At the PBEsol level, tetragonal MoAl<sub>5</sub>GaBa<sub>4</sub>O<sub>16</sub> [I-4m2, #119] shows an incompressibility of 91 GPa. According to r2SCAN+rVV10, orthorhombic Sb<sub>2</sub>TeS<sub>2</sub> [Pnma, #62] has an incompressibility of 19 GPa. According to r2SCAN, alpha-magnesium hydride [P4<sub>2</sub>/mnm, #136] has an incompressibility of 53 GPa. As measured, it has a bulk modulus of 45 GPa (TiO2 type). At the r2SCAN level, tetragonal Zn<sub>2</sub>CdSe<sub>2</sub>Br<sub>2</sub> [P-4m2, #115] shows an incompressibility of 17 GPa. At the r2SCAN level, monoclinic Tm<sub>3</sub>S<sub>4</sub> [C2/m, #12] shows an incompressibility of 75 GPa. According to r2SCAN, tetragonal CuHoAsO [P4/nmm, #129] has an incompressibility of 91 GPa. At the r2SCAN level, rhombohedral WDy<sub>6</sub>O<sub>12</sub> [R-3, #148] shows an incompressibility of 161 GPa. At the r2SCAN+rVV10 level, monoclinic Sn<sub>3</sub>In<sub>8</sub>Tl<sub>4</sub>Te<sub>19</sub> [C2, #5] shows an incompressibility of 19 GPa.